harmonic transition-state theory on RPBE//rev-vdW-DF2 predicts that surface decomposition of SiHBr3* to SiBr3* + H* on the Si termination of NbSi2(10-12) (remark: no saddle was found on the path) has a log10(k_rev/s⁻¹) at 300 °C, per site at unit coverages of 6.0 and a log10 γ at 300 °C, γ = reaction probability per gas-surface collision of -7.0. harmonic transition-state theory on rev-vdW-DF2 predicts that Mo(C2H5)Cl4(a) → Mo(C2H4)Cl4(a) + H(a) on the Mo(110) facet (remark: this method missed its lab check on barriers; only an estimate, as no saddle converged; a reactant or product has no intact minimum) has a log10(k_rev/s⁻¹) at 300 °C, per site at unit coverages of 3.4. harmonic transition-state theory on optB88-vdW//rev-vdW-DF2 gives the reaction SiCl2N(C(CH3)(NCH3))(CH3)* → SiClN(C(CH3)(NCH3))(CH3)* + Cl* on Sc/Si-terminated ScSi(010) (axes c < a < b) (remark: the same calculation in rev-vdW-DF2 missed its lab check on barriers; the program warned about an electronic state) a log10(k_rev/s⁻¹) at 300 °C, per site at unit coverages of 1.2. harmonic transition-state theory on optB88-vdW//rev-vdW-DF2 predicts that the bond scission of adsorbed Ru(C2H5)Cl3 that gives RuCl3* and C2H5* on the Al-terminated (100) surface of RuAl (remark: the same calculation in rev-vdW-DF2 missed its lab check on barriers; a bond is so stretched that an adsorbate may be little more than its pieces) has a log10(k_rev/s⁻¹) at 300 °C, per site at unit coverages of 3.0. harmonic transition-state theory on r2SCAN+rVV10//rev-vdW-DF2 predicts that the reaction Ta(CH3)3(NH2)Cl2* + H* → Ta(CH3)2(NH2)Cl2* + CH4* on N-terminated ε-TaN(10-11) (remark: the same calculation in rev-vdW-DF2 missed its lab check on barriers; the barrier may be far too high, as the path may not begin at the reactant's lowest pose; the path may not begin at the reactant's pose) has a log10(k_rev/s⁻¹) at 300 °C, per site at unit coverages of -16.3. harmonic transition-state theory on RPBE//rev-vdW-DF2 gives the reaction Si3H8* → SiH3SiH2SiH2* + H* on Si-terminated CoSi2(111) (remark: a pose with a barely broken bond is lower; the saddle is mainly another motion than the bond's breaking) a log10(k_rev/s⁻¹) at 300 °C, per site at unit coverages of 2.9. harmonic transition-state theory on RPBE//rev-vdW-DF2 gives RhH(PF3)(a) → Rh(PF3)(a) + H(a) on the Rh(111) facet a log10(k_rev/s⁻¹) at 300 °C, per site at unit coverages of 12.4. harmonic transition-state theory on optB88-vdW//rev-vdW-DF2 gives the reaction CuCl* + Al* → AlCl* + Cu* on Al-terminated θ-CuAl2(001) precovered with 15.7 Al per nm² (A = 1.46 nm²) (remark: the same calculation in rev-vdW-DF2 missed its lab check on clean surfaces' barriers; the surface itself rearranges; an adsorbed state may be short-lived; the barrier may be too low, as DFT didn't follow the whole path; only an estimate, as no saddle converged) a log10(k_rev/s⁻¹) at 300 °C, per site at unit coverages of 4.2. harmonic transition-state theory on RPBE//rev-vdW-DF2 predicts that surface decomposition of SiI2* to SiI* + I* on the Si termination of NiSi2(111) (remark: no saddle, as the path falls straight to the products; a reactant or product has no intact minimum) has a log10(k_rev/s⁻¹) at 300 °C, per site at unit coverages of 10.3. harmonic transition-state theory on RPBE//rev-vdW-DF2 gives the surface reaction Mo(NH2)Br2(ads) + H(ads) → Mo(NH2)Br(ads) + HBr(ads) on Mo/N-terminated β-Mo2N(001) (remark: the program warned about an electronic state; close to its periodic image, so may depend on the cell's size; no saddle, and the path may rise further) a log10(k_rev/s⁻¹) at 300 °C, per site at unit coverages of 5.8. harmonic transition-state theory on RPBE//rev-vdW-DF2 gives the reaction CH3CH* → CH3C* + H* on Si-terminated PtSi(011) (axes b < a < c) (remark: the surface itself rearranges) a log10(k_rev/s⁻¹) at 300 °C, per site at unit coverages of 2.7. harmonic transition-state theory on r2SCAN+rVV10//rev-vdW-DF2 gives loss of one Cl atom from adsorbed SiClI3 to the surface, forming SiI3* and Cl*, on Si-terminated MoSi2(112) in the tetragonal phase (remark: the same calculation in rev-vdW-DF2 missed its lab check on barriers; the barrier may be far too high, as the path may not begin at the reactant's lowest pose; DFT didn't follow the whole path; an earlier saddle may be higher) a log10(k_rev/s⁻¹) at 300 °C, per site at unit coverages of -0.6 and a log10 γ at 300 °C, γ = reaction probability per gas-surface collision of 0.0. harmonic transition-state theory on r2SCAN+rVV10//rev-vdW-DF2 predicts that surface decomposition of SiFI3* to SiFI2* + I* on the Si termination of TaSi2(10-12) (remark: the same calculation in rev-vdW-DF2 missed its lab check on barriers; the surface itself rearranges) has a log10(k_rev/s⁻¹) at 300 °C, per site at unit coverages of -3.7. harmonic transition-state theory on r2SCAN+rVV10//rev-vdW-DF2 predicts that the reaction TiCpCl2* + AlH3Cl* → TiHCpCl2* + AlH2Cl* on Al-terminated γ-TiAl(110) (remark: the same calculation in rev-vdW-DF2 missed its lab check on barriers; a bond is so stretched that an adsorbate may be little more than its pieces; the energy of spin polarization is rev-vdW-DF2's; the barrier may be far too high, as the path may not begin at the reactant's lowest pose; the slab's lower magnetic state isn't used; further bonds break past the saddle) has a log10(k_rev/s⁻¹) at 300 °C, per site at unit coverages of 9.0. harmonic transition-state theory on rev-vdW-DF2 predicts that the reaction SiH3I* → SiH3* + I* on Si-terminated MnP-type RhSi(011) (axes b < a < c) (remark: this method missed its lab check on barriers; no saddle was found on the path) has a log10(k_rev/s⁻¹) at 300 °C, per site at unit coverages of 1.7 and a log10 γ at 300 °C, γ = reaction probability per gas-surface collision of 0.0. harmonic transition-state theory on r2SCAN+rVV10//rev-vdW-DF2 predicts that SiH2F2(a) → SiHF2(a) + H(a) on the Ir(111) facet (remark: the same calculation in rev-vdW-DF2 missed its lab check on barriers; it probably has a faster way to split; no saddle, as the path falls straight to the products; a reactant or product has no intact minimum) has a log10(k_rev/s⁻¹) at 300 °C, per site at unit coverages of 8.1. harmonic transition-state theory on r2SCAN+rVV10//rev-vdW-DF2 gives the reaction cyclo[C(CH2CH3)(Si)CHCHCHCH]* → (EtCp)* + Si* on Ni-terminated δ-Ni2Si(100) (axes b < a < c) (remark: the same calculation in rev-vdW-DF2 missed its lab check on barriers; the surface itself rearranges) a log10(k_rev/s⁻¹) at 300 °C, per site at unit coverages of 7.5. harmonic transition-state theory on RPBE//rev-vdW-DF2 gives CH3NCH2(ads) → CH3NCH(ads) + H(ads) on CoAl(110) with mixed Al/Co termination a log10(k_rev/s⁻¹) at 300 °C, per site at unit coverages of 7.1 and a log10 γ at 300 °C, γ = reaction probability per gas-surface collision of 0.0. harmonic transition-state theory on r2SCAN+rVV10//rev-vdW-DF2 gives the reaction Cu(hfac)(cod)* + H* → Cu(cod)* + Hhfac* on Cu(111) (Hhfac: hexafluoroacetylacetone (enol), cod: 1,5-cyclooctadiene, hfac: hexafluoroacetylacetonate) (remark: the same calculation in rev-vdW-DF2 missed its lab check on barriers; a lower minimum than the products' lies just after the saddle; DFT didn't follow the whole path) a log10(k_rev/s⁻¹) at 300 °C, per site at unit coverages of 10.3. harmonic transition-state theory on RPBE//rev-vdW-DF2 predicts that loss of one H atom from adsorbed SiH3Cl to the surface, forming SiH2Cl* and H*, on Si-terminated WSi2(112) in the tetragonal phase (remark: the saddle is mainly another motion than the bond's breaking) has a log10(k_rev/s⁻¹) at 300 °C, per site at unit coverages of -0.3 and a log10 γ at 300 °C, γ = reaction probability per gas-surface collision of -7.3. harmonic transition-state theory on rev-vdW-DF2 predicts that cyclo[CH(SiH)CHCHCHCH](ads) → Cp(ads) + SiH(ads) on the Si-terminated (111) surface of C54-TiSi2 (remark: this method missed its lab check on barriers; the surface itself rearranges) has a log10(k_rev/s⁻¹) at 300 °C, per site at unit coverages of 8.0. harmonic transition-state theory on optB88-vdW//rev-vdW-DF2 gives the decomposition of the AlH adsorbate to Al and H adatoms on ruthenium (0001) (remark: the same calculation in rev-vdW-DF2 missed its lab check on barriers) a log10(k_rev/s⁻¹) at 300 °C, per site at unit coverages of 11.6. harmonic transition-state theory on rev-vdW-DF2 predicts that surface decomposition of SiCl3I* to SiCl2I* + Cl* on the Si termination of Mo3Si(110) (remark: this method missed its lab check on barriers; DFT didn't follow the whole path) has a log10(k_rev/s⁻¹) at 300 °C, per site at unit coverages of -0.3 and a log10 γ at 300 °C, γ = reaction probability per gas-surface collision of 0.0. harmonic transition-state theory on optB88-vdW//rev-vdW-DF2 gives the step in which adsorbed TaCl5 and adsorbed AlI2 react to give adsorbed TaCl4 and adsorbed AlClI2 on Al-terminated Al3Ta(110) (remark: the same calculation in rev-vdW-DF2 missed its lab check on barriers; the program warned about an electronic state) a log10(k_rev/s⁻¹) at 300 °C, per site at unit coverages of -0.1.